Computed values

PbZnS2 [Pmn21]
functional: r²SCAN
wavenumber of the lowest-lying optical phonon at the Brillouin zone centre (negative if imaginary): 30.34 1/cm

L12 Au3Cu
functional: MACE-MPA-0 (machine-learned potential)
wavenumber of the lowest-lying optical phonon at the Brillouin zone centre (negative if imaginary): 74.71 1/cm

Y4InAl [P-6m2]
functional: HSE12
wavenumber of the lowest-lying optical phonon at the Brillouin zone centre (negative if imaginary): 72.49 1/cm

Y2ZrScP2 [Immm], -0.8% (001) biaxial strain
functional: PET-OMAD-S (machine-learned potential)
wavenumber of the lowest-lying optical phonon at the Brillouin zone centre (negative if imaginary): 128.5 1/cm

MgY2ZrN4 [I-42m]
functional: r²SCAN
wavenumber of the lowest-lying optical phonon at the Brillouin zone centre (negative if imaginary): 175.8 1/cm
mean high-frequency relative permittivity: 5.862
n_avg (long-wavelength limit, mean over directions): 2.421
ne − no: 0.050

RbAu3S2 [P-3m1]
functional: PBEsol+D3(BJ)
remark: doubtful: it relaxed to a cell whose proportions differ from the given one's by over 8%
wavenumber of the lowest-lying optical phonon at the Brillouin zone centre (negative if imaginary): 46.67 1/cm

MgTaIr2 [Pmmm]
functional: HSE06
wavenumber of the lowest-lying optical phonon at the Brillouin zone centre (negative if imaginary): 96.42 1/cm

Ti4CuAg [P4/mmm], at the lattice parameters of Ti4AuAg
functional: GGA-PBEsol
wavenumber of the lowest-lying optical phonon at the Brillouin zone centre (negative if imaginary): 84.48 1/cm

TaZn2 [I4/mmm]
functional: PET-OMAD-S (machine-learned potential)
wavenumber of the lowest-lying optical phonon at the Brillouin zone centre (negative if imaginary): 133.6 1/cm

Cs2Ga2As2O [C2/m], +4.5% shear, axes [100] and [010]
functional: r²SCAN
wavenumber of the lowest-lying optical phonon at the Brillouin zone centre (negative if imaginary): 48.88 1/cm

SrLa2S2F4 [I4/mmm], -1% (001) biaxial strain
functional: r²SCAN
wavenumber of the lowest-lying optical phonon at the Brillouin zone centre (negative if imaginary): 74.15 1/cm

CaYNi2 [P4/mmm]
functional: r²SCAN
wavenumber of the lowest-lying optical phonon at the Brillouin zone centre (negative if imaginary): 93.77 1/cm

CaAgSeCl [R-3m]
functional: LDA
wavenumber of the lowest-lying optical phonon at the Brillouin zone centre (negative if imaginary): 50.17 1/cm

RbBa2TaO5 [Immm]
functional: HSE06
wavenumber of the lowest-lying optical phonon at the Brillouin zone centre (negative if imaginary): 52.12 1/cm

AlB3P2As2 [P3m1], +1% (0001) biaxial strain
functional: GGA-PBEsol
wavenumber of the lowest-lying optical phonon at the Brillouin zone centre (negative if imaginary): 66.04 1/cm

chromium diboride [P63/mmc]
functional: GGA-PBEsol
wavenumber of the lowest-lying optical phonon at the Brillouin zone centre (negative if imaginary): 158.2 1/cm